monoclinic bismuth nickelate [P2_1/m] | r²SCAN+U | electron effective mass 2.80 electron masses